Simulation summary

Task: estimate the PBEsol+DMFT result for Mo2Ge in I4/mmm.
Answer: computed band gap 0.0 eV

Q: What does mBEEF give for intermetallic VPd2Zn in P4/mmm, No. 123?
A: The computed band gap is 0.0 eV.

Task: estimate the PBEsol result for Cd2ZrN2 (cadmium zirconium nitride) in P-3m1, No. 164.
Answer: computed band gap 0.0 eV

Q: What does r2SCAN+SOC give for MgZnGe2P4 in I-4 (on the lattice of MgCdGe2P4)?
A: The computed band gap is 1.3 eV.

Q: What does CAM-B3LYP give for SrAl2P2 (strontium aluminum phosphide) in R-3m, No. 166?
A: The computed band gap is 3.3 eV.

Q: What does r2SCAN give for Ca2Os2Ge2C in C2/m (on the lattice of Ca2Fe2Ge2C)?
A: The computed band gap is 0.0 eV.

Task: estimate the HSE06 result for CsRbTeF6 in P3, No. 143.
Answer: computed band gap 6.3 eV

Task: estimate the r2SCANh result for LiBiOSe in P4/nmm, No. 129.
Answer: computed band gap 2.1 eV

Q: What does HISS give for Ge2Si5C in Pmm2, No. 25 (remark: doubtful)?
A: The computed band gap is 0.6 eV.

Q: What does HSE06 give for CaMgTl2BrCl5 in P1, No. 1?
A: The computed band gap is 4.7 eV.

Q: What does r2SCAN+rVV10 give for ZnAl2SnO6 (zinc aluminum tin oxide) in P-3m1, No. 164 ((0001) in-plane biaxial strain of +1.6%)?
A: The computed band gap is 0.0 eV.

Task: estimate the HSE06 result for NaRhBr6 (sodium rhodium bromide) in R-3, No. 148.
Answer: computed band gap 0.0 eV